Calculated properties

Calculations on LaLuY2O6 (Pm) (-1% uniaxial strain along [100]) with r2SCAN yield a d_max from Y to its first coordination shell of 2.545 Å and a mean transverse strain ε_trans of 0.264 %. With mBJ, we obtain for rhombohedral Sc2CF2 (R-3m) (biaxially strained by +0.75% in the (0001) plane) a calculated minimum direct band gap of 2.541 eV. Calculations on rhombohedral CuYTe2 (R3m) (keeping the CuInTe2 lattice) with MACE-MPA-0 (machine-learned potential) (remark: without LO-TO splitting) yield a top zone-centre optical mode of 208 1/cm. With HSE06, we obtain for NiAs-type TiSe (P63/mmc) (biaxially strained by -2% in the (11-20) plane) a frequency of the lowest Γ-point optical mode (negative values denote imaginary frequencies) of 182.3 1/cm. Calculations on orthorhombic ordered WIn0.5Ga0.5O4 (Imm2) with HSE12 yield a calculated energy band gap of 0.00 eV. Calculations on trigonal SrMgCu2Ga2 (P-3m1) with HSE06 yield a frequency of the lowest Γ-point optical mode (negative values denote imaginary frequencies) of 84.62 1/cm. With r2SCAN, we obtain for tetragonal ordered CaCuSb0.25As0.75 (I4mm) a theoretical density of 5.185 g/cm³, a mean nearest-neighbour (NN) spacing of 2.720 Å, an a of 5.994 Å, a unit cell dimension c of 13.57 Å, an average distance from As to its 4 nearest neighbors of 2.576 Å and an average distance from Sb to its 4 nearest neighbors of 2.731 Å. Calculations on monoclinic MgTiSiO5 (Cc) with r2SCAN+D3(BJ) yield a frequency of the lowest Γ-point optical mode (negative values denote imaginary frequencies) of 81.66 1/cm, a mean electronic dielectric constant ε_∞ of 3.922 and a zero-frequency electronic refractive index (directional average) of 1.980. Calculations on tetragonal TiPtPd2 (P4/mmm) with MACE-MPA-0 (machine-learned potential) yield a stiffness matrix element C44 of 112.5 GPa, a Hill-averaged Poisson ratio of 0.296, a v_L (polycrystal) of 5.208 km/s, a S-wave velocity of the polycrystalline material of 2.801 km/s and a Debye temperature from elastic wave velocities of 375.7 K. Calculations on monoclinic Ge3Si6C (Cm) (+3% strain applied along the [001] axis) with HSE06 yield a mean atomic volume of 19.1 A^3/atom. With r2SCAN, we obtain for cubic Rb2NaHgF6 (Fm-3m) (keeping the Rb2NaZnF6 lattice) a frequency of the lowest Γ-point optical mode (negative values denote imaginary frequencies) of -26.70 1/cm. With MACE-MPA-0 (machine-learned potential), we obtain for tetragonal ScCu4ZnAl2 (P4/mmm) a stiffness matrix element C44 of 67.43 GPa, a Hill-averaged Poisson ratio of 0.323, a v_L (polycrystal) of 5.130 km/s, a S-wave velocity of the polycrystalline material of 2.625 km/s and a Debye temperature from elastic wave velocities of 361.6 K.